DFT results

monoclinic LiSr2Fe2N3 (C2/c, monoclinic) by GGA-PBEsol -> lattice constant a 6.445 Å, b 11.16 Å, c lattice constant 6.438 Å
monoclinic ordered BiSbS1.5Te1.5 (Pm, monoclinic), ultrathin sheet, 2-layer by PBEsol+D3(BJ) -> electron affinity 4.7 eV
hexagonal SrMg6Zn4 (P-6m2, hexagonal), neutral native Mg interstitial (Mg_i), 33-atom cell, μi = μi(pure element) by r²SCAN -> defect formation enthalpy ΔHf 1.7 eV
monoclinic AuNbS3 (P21/m, monoclinic) by SevenNet-l3i5 (machine-learned potential) (remark: doubtful: it includes the strain energy of another functional's geometry) -> ΔHf -0.6 eV/atom
orthorhombic Ta5W6Mo (Immm, orthorhombic), (001) surface plane, thickness t = 6.8 Å by r²SCAN -> γ_surf 3.3 J/m2
Ga2Al4P3Sb3 (Pm), neutral P interstitial, 48-atom cell by GGA-PBEsol -> calculated largest eigenvalue gap in the neighborhood of the Fermi level 0.227 eV, calculated E_LUMO − E_HOMO 0.000 eV
tetragonal SrCa2Au3 (P4/mmm, tetragonal) by PET-MAD-S 1.6 (machine-learned potential) -> bulk modulus K 49 GPa
tetragonal Rb2KTcO4 (I-4, tetragonal), (100) surface plane, thickness t = 15.8 Å by r²SCAN -> γ_surf 0.3 J/m2
HfZrCN (I-4m2) by DFT-LDA -> electronic DOS in a window of about ±0.2 eV centered on the Fermi energy 0.234 states/eV per atom
tetragonal Pt3PdNi4 (P4mm, tetragonal), (110) surface plane, thickness t = 5.7 Å by GGA-PBEsol (remark: doubtful) -> electronic DOS in a window of about ±0.2 eV centered on the Fermi energy 1.664 states/eV per atom
Mn2CoO6, Fe on the Mn site (Fe_Mn) in a sheet, with 16.7% iron by GGA-PBEsol (remark: not the ground state; doubtful: the cells may be in different spin or electronic states, so their differences needn't come from the stated change) -> workfunction 7.4 eV
monoclinic In5GaP3As3 (Pm, monoclinic), Al on the In site (Al_In) (site 2 of 5), substituted fraction x = 1/10 by HSE -> calculated largest eigenvalue gap in the neighborhood of the Fermi level 1.047 eV, calculated E_LUMO − E_HOMO 1.047 eV
Au3GaAl2 (P21/m), neutral Ga-on-Al antisite (8-fold site), 24-atom cell by r²SCAN -> electronic DOS in a window of about ±0.4 eV centered on the Fermi energy 0.255 states/eV per atom
hexagonal Zr2N2Te (P63/mmc, hexagonal), Bi on the Te site (Bi_Te), substituted fraction x = 1/6 by r2SCAN+rVV10 -> substitution energy E_sub 1.7 eV
Mn27Co2 (Cm), far pair by PET-OMat-S (machine-learned potential) -> E_int of the pair (< 0 for attraction) -0.266 eV
Pb4SnTe5 (Immm), neutral Cu interstitial, 30-atom cell, from the pure elements by PET-MAD-S 1.6 (machine-learned potential) -> defect formation enthalpy ΔHf 1.0 eV
La2CoZnBi (P4/mmm), neutral Zn-on-Bi antisite, 30-atom cell, from the pure elements by GGA-PBEsol -> defect formation enthalpy ΔHf 2.1 eV
NbCoGe (F-43m), (110) surface, 18.0 Å film by HSE -> ionization potential 4.4 eV
HfNbO4 (P-421m), neutral Hf vacancy, 24-atom cell, from the pure elements by HSE (remark: doubtful: it includes the strain energy of another functional's geometry) -> defect formation enthalpy ΔHf 2.2 eV
rhombohedral Y5N (R-3m, rhombohedral), (11-20) surface plane, thickness t = 6.9 Å by v2-sregTM -> workfunction 3.1 eV
monoclinic TiSi4C5 (Cm, monoclinic), neutral Si vacancy (V_Si) (site 4 of 4), 30-atom supercell by r²SCAN -> average outward relaxation of the first-neighbor shell around the defect 0.235 Å, maximum host-atom displacement 0.287 Å
HfSe2, Te on the Se site (Te_Se) in a sheet, substituted fraction x = 1/32 by vdW-DF3-opt1 -> electron affinity 5.1 eV
tetragonal Pt4Ni3Pd3Cu2 (I4/mmm, tetragonal) by EAM (force field) -> bulk modulus K 181 GPa
trigonal Ta2TiSiC4 (P3m1, trigonal) by r2SCAN+SOC -> calculated bandgap 0.0 eV
orthorhombic Y2Rh2In (Immm, orthorhombic), (010) surface plane, thickness t = 5.8 Å by r2SCAN+D3(BJ) -> workfunction 3.8 eV
rhombohedral ordered Cd0.2Hg0.8Se0.4Te0.6 (R3m, rhombohedral), (11-20) surface plane, thickness t = 6.8 Å by r²SCAN -> γ_surf 0.2 J/m2
Sb6SeTe8 (C2/m), sheet, 2 layers by rVV10 -> directionally averaged hole effective mass (harmonic mean) 0.205 m0
trigonal NbW3Mo2C3 (P3m1, trigonal) by mBEEF -> electronic DOS in a window of about ±0.4 eV centered on the Fermi energy 0.425 states/eV per atom
HgSe, neutral Hg vacancy (V_Hg) in a sheet, mercury-rich, 32 atoms/cell by PET-OMat-S+D3(BJ) (machine-learned potential) -> defect formation enthalpy ΔHf 0.8 eV
orthorhombic Sc3SiSe2 (Immm, orthorhombic), (010) surface plane, thickness t = 10.8 Å by GGA-PBEsol -> workfunction 3.6 eV
Nb5Al3, (101)-oriented film, ~11 Å thick, outermost Nb replaced by Zr by DFT-LDA -> workfunction 3.7 eV
sillimanite (Al2SiO5), Te on the Al site (Te_Al) (4-fold site), substituted fraction x = 1/16 by HSE -> lattice constant a 7.843 Å, b 5.793 Å, c lattice constant 7.390 Å, mean distance between the dopant and its 4 nearest neighbours 2.135 Å, change in average atomic volume 1.018 %